First-principles data

SCAN run on tetragonal SrMg2Bi2 (I4/mmm) finished: reflectance (589 nm) = 50.18 %, n at 589 nm = 4.898, imaginary refractive index (589 nm) = 2.131, n at 193 nm = 0.621, imaginary refractive index (193 nm) = 1.997
OFR2 run on tetragonal ruthenium monoaluminide (P4/mmm) finished: reflectance (589 nm) = 26.91 %, n at 589 nm = 1.490, imaginary refractive index (589 nm) = 1.398, n at 193 nm = 2.769, imaginary refractive index (193 nm) = 0.997
HSE06+BSE run on LaAgF4 (P4/mmm) finished: reflectance (589 nm) = 5.319 %, n at 589 nm = 1.599
hybrid DFT (HSE06) run on orthorhombic SnZnSe2 (Pmmn) finished: reflectance (589 nm) = 40.60 %, n at 589 nm = 4.320, n at 193 nm = 1.880, imaginary refractive index (193 nm) = 1.859
DFT (PBEsol) run on tetragonal ordered Mg0.25Cd0.75O (I4/mmm) finished: reflectance (589 nm) = 20.82 %, n at 589 nm = 2.600, imaginary refractive index (589 nm) = 0.419, n at 193 nm = 2.025, imaginary refractive index (193 nm) = 0.847
DFT (LDA) run on orthorhombic SnHgSe2 (Pmmn) finished: reflectance (589 nm) = 56.22 %, n at 589 nm = 4.202, n at 193 nm = 1.298, imaginary refractive index (193 nm) = 1.807, min. optical phonon freq. at Γ (imag. as negative) = -45.51 1/cm
DFT (r2SCAN) run on tetragonal KSr2NSe (P4/mmm) finished: reflectance (589 nm) = 18.39 %, n at 589 nm = 2.428, imaginary refractive index (589 nm) = 0.386, n at 193 nm = 1.499, imaginary refractive index (193 nm) = 1.239